HSE06 ΔSCF on r²SCAN geometries run on In-Zn-O in the amorphous phase (In:Zn at. ratio 1:3), In atom (with a share of the trapped electrons; neighbours O at 2.12, 2.17, 2.27 and 2.31 Å; nearest metal Zn at 2.85 Å; 1.68 Å from the defect) at an O vacancy (charge 0; the missing O was bonded to 1 In and 3 Zn; nearest metals In at 1.7 Å, Zn at 1.8 Å, Zn at 2.1 Å, Zn at 2.5 Å and In at 3.3 Å) (remark: not checked against measurements; a learned potential made the glass; it may ionize in a larger cell) finished: In 3d core-level binding energy shift relative to the In average in the defect-free film = -0.96 eV